[r2SCAN+rVV10] otherwise clean 2×1 surface of fully strained Si0.5Ge0.5(001) on Si, in-plane strain −2.0%, reaction Al(CH3)2* → AlCH3* + CH3* (decomposition of an adsorbed fragment; the group's CH3 moves to a surface Si atom that is three or more bonds from its site, and its Al atom bonds to a surface Si atom that is two bonds from its site) at the two atoms of one dimer (Si-Al(CH3)2 and Si-CH3), 2.36 nm² simulation cell (remark: a state with two lone dangling bonds may have a lower, spin-polarized form; one random arrangement of the alloy; the surface rearranged as it relaxed): C-Si internuclear distance across the new bond in the optimized product structure = 1.88 Å, Al-Si internuclear distance across the new bond in the optimized product structure = 2.46 Å